{"formula": "monoclinic RbSbO₂", "sg": "C2/c, monoclinic", "xc": "PET-OMat-S (machine-learned potential)", "volume [Å³ per atom]": 22.6}
{"formula": "cubic Hf₃Zn", "sg": "Pm3̄m, cubic", "xc": "DFT-PBEsol", "volume [Å³ per atom]": 19.2}
{"formula": "rhombohedral CaScSeS", "sg": "R3m, rhombohedral", "xc": "PET-MAD-S 1.6 (machine-learned potential)", "bulk modulus [GPa]": 73}
{"formula": "tetragonal TiRh₂Al₃", "sg": "P4/mmm, tetragonal", "case": "(001) plane strained biaxially by +0.75%", "xc": "DFT-r2SCAN", "lattice constant a [Å]": 2.968, "lattice constant c [Å]": 9.726, "density [g/cm³]": 6.485, "mean distance to the nearest neighbour [Å]": 2.614, "shortest distance from Ti to its first shell of neighbours [Å]": 2.816, "longest distance from Ti to its first shell of neighbours [Å]": 2.968}
{"formula": "monoclinic MgZn₅SSe₅", "sg": "Cm, monoclinic", "xc": "SevenNet-0 (machine-learned potential)", "volume [Å³ per atom]": 22.7}
{"formula": "trigonal Cu₂InSb₂", "sg": "P3̄m1, trigonal", "xc": "PET-OMat-S (machine-learned potential)", "remark": "doubtful: it relaxed to a cell whose proportions differ from the given one's by over 8%", "lowest optical phonon at the zone centre (negative if imaginary) [cm⁻¹]": 58.18}
{"formula": "orthorhombic BaMg₂S₃", "sg": "Immm, orthorhombic", "xc": "vdW-DF-cx", "remark": "doubtful: it includes the strain energy of another functional's geometry", "formation energy [eV per atom]": -1.81}
{"formula": "trigonal CaMg₅P₄", "sg": "P3̄m1, trigonal", "xc": "DFT-HSE06", "theoretical smallest direct gap [eV]": 2.789, "hole mass (harmonic mean over directions) [m_e]": 0.332, "shear modulus (Hill average) [GPa]": 35.52, "Young's modulus (Hill average) [GPa]": 89.76, "elastic constant C11 [GPa]": 121.1, "elastic constant C12 [GPa]": 51.25}
{"formula": "monoclinic InGeSn₄Te₆", "sg": "C2/m, monoclinic", "xc": "r²SCAN+SOC", "remark": "doubtful: it includes the strain energy of another functional's geometry", "formation energy [eV per atom]": -0.22}
{"formula": "monoclinic BaAgBiSeS₂", "sg": "Pm, monoclinic", "xc": "DFT-HSE06", "highest zone-centre vibration of the computed cell [cm⁻¹]": 244.8, "energy of mixing from BaAgBiSe3 and BaAgBiS3 in the P21/m structure [meV/atom]": 12.16}
{"formula": "hexagonal SiSn", "sg": "P6₃mc, hexagonal", "case": "(0001) plane strained biaxially by +2%", "xc": "DFT-HSE06", "strain normal to the (0001) plane [%]": -0.774}
{"formula": "monoclinic K₂NaInI₄", "sg": "P2/m, monoclinic", "case": "uniaxial [010] strain of +1.5%, laterally clamped", "xc": "mBEEF", "theoretical band gap [eV]": 3.43}